Simulation summary

Calculations on Mg$_3$BeS$_4$ [I-42m, tetragonal] (at the lattice parameters of BeCd$_3$S$_4$) with DFT (r2SCAN) yield a harmonic mean of the directional hole effective masses of 0.684 m₀, a Voigt–Reuss–Hill shear modulus of 28.18 GPa, an isotropic Young's modulus in the Voigt–Reuss–Hill (VRH) scheme of 70.73 GPa, a single-crystal elastic constant C11 of 74.20 GPa and a single-crystal elastic constant C12 of 34.73 GPa.
With DFT (r2SCAN), we obtain for Ge$_3$SeTe$_2$ [P3m1, trigonal] a harmonic mean of the directional hole effective masses of 0.269 m₀, a Voigt–Reuss–Hill shear modulus of 23.44 GPa, an isotropic Young's modulus in the Voigt–Reuss–Hill (VRH) scheme of 56.79 GPa, a single-crystal elastic constant C11 of 94.62 GPa and a single-crystal elastic constant C12 of 23.03 GPa.
Calculations on P$_4$Se$_2$S$_3$ [C2/c, monoclinic] with r²SCAN+rVV10 yield a harmonic mean of the directional hole effective masses of 0.736 m₀ and a median of the optical transition energies of 4.301 eV.
Calculations on ordered SrHf$_{0.5}$Ti$_{0.5}$O$_3$ [I4/m, tetragonal] (sheared by +4.5% between the [001] and [110] axes) with hybrid DFT (HSE06) (remark: doubtful) yield a harmonic mean of the directional hole effective masses of 1.647 m₀.
With N12, we obtain for Zn$_3$P$_2$O$_8$ [P-1, triclinic] (-2.25% [010] uniaxial strain) a harmonic mean of the directional hole effective masses of 2.127 m₀.
Calculations on C$_4$H$_5$BrClN$_3$ [P-1, triclinic] with HISS (remark: doubtful) yield a harmonic mean of the directional hole effective masses of 1.717 m₀.
Calculations on SbPbF$_7$ [P-1, triclinic] with r²SCAN+rVV10 yield a harmonic mean of the directional hole effective masses of 3.043 m₀.
Calculations on Ag$_3$ScAs$_2$O$_8$ [C2/m, monoclinic] ((100)-plane biaxial strain: +0.8%) with DFT (PBEsol) (remark: doubtful) yield a harmonic mean of the directional hole effective masses of 3.015 m₀.
With r²SCAN+rVV10, we obtain for C$_2$H$_6$Zn [P2$_1$/c, monoclinic] (remark: doubtful) a harmonic mean of the directional hole effective masses of 2.273 m₀.
With DFT (r2SCAN), we obtain for RbPH [P1, triclinic] (at the lattice parameters of CsPH) (remark: doubtful) a harmonic mean of the directional hole effective masses of 2.821 m₀.
Calculations on C$_6$H$_7$N$_3$O$_3$ [P2$_1$/c, monoclinic] ((001)-plane biaxial strain: +1.6%) with r²SCAN+D3(BJ) yield a harmonic mean of the directional hole effective masses of 5.450 m₀, a total energy per atom referenced to zero strain of 0.394 meV atom⁻¹ and a ⟨σ$_∥$⟩ (tension positive) of 0.530 GPa.
With HSEsol, we obtain for a two-dimensional crystal of ordered PbSe$_{0.75}$Te$_{0.25}$ (remark: doubtful) a harmonic mean of the directional hole effective masses of 0.124 m₀.